compound; symmetry; system; theory; remark; result
CuAgF4; P21/c; +1.2% shear deformation between [001] and [010]; PBEsol+D3; doubtful: it relaxed to a cell whose proportions differ from the given one's by over 8%; "energy relative to the unstrained cell 0.295 meV/atom; shear stress 0.638 GPa"
LiNbO3-type SnZnO3; -; uniaxial [11-20] strain of +2%; rigid-ion Morse (force field); -; "energy relative to the unstrained cell 3.372 meV/atom; uniaxial stress, positive in tension 4.935 GPa"
InAuBaAs2; P3m1; uniaxial [0001] strain of +1.5%; MACE-MPA-0 (machine-learned potential); -; "energy relative to the unstrained cell 0.769 meV/atom; uniaxial stress, positive in tension 0.576 GPa"
NiCo2Fe; P4/mmm; uniaxial [100] strain of -2%; MEAM (force field); -; "energy relative to the unstrained cell 2.480 meV/atom; uniaxial stress, positive in tension -3.488 GPa"
NbTaK2O6; R3m; under biaxial strain of -2.25% in the (0001) plane; PBE; -; "energy relative to the unstrained cell 13.12 meV/atom; mean in-plane stress, positive in tension -7.364 GPa"
ordered ZnS0.5Se0.5; P3m1; (0001) biaxial strain, ε∥ = +1%, ε⊥ = 0; Stillinger-Weber (force field); -; "energy relative to the unstrained cell 2.311 meV/atom; mean in-plane stress, positive in tension 1.720 GPa"
wurtzite ZnSe; -; under biaxial strain of +3% in the (0001) plane; PBE; -; "energy relative to the unstrained cell 13.80 meV/atom; mean in-plane stress, positive in tension 3.222 GPa"
In4P2AsSb; Pm; +1.5% [001] uniaxial strain, lateral dimensions fixed; r2SCAN; -; "energy relative to the unstrained cell 2.077 meV/atom; uniaxial stress, positive in tension 1.529 GPa"
WTiO4; I-4m2; under biaxial strain of -2.25% in the (001) plane; PET-MAD-S 1.6 (machine-learned potential); -; "energy relative to the unstrained cell 24.10 meV/atom; mean in-plane stress, positive in tension -16.40 GPa"
cubic TiBaO3; -; under biaxial strain of -0.8% in the (001) plane; r2SCAN; -; "energy relative to the unstrained cell 1.811 meV/atom; mean in-plane stress, positive in tension -2.895 GPa"
TiZrBa2O6; P4/mmm; +1.5% shear deformation between [001] and [110]; rigid-ion Morse (force field); -; "energy relative to the unstrained cell 0.979 meV/atom; shear stress 1.521 GPa"
CaSn2ZnO4; I4mm; +2% biaxial strain in the (001) plane, other dimensions held; PET-OMAD-S+D3(BJ) (machine-learned potential); -; "energy relative to the unstrained cell 6.556 meV/atom; mean in-plane stress, positive in tension 3.024 GPa"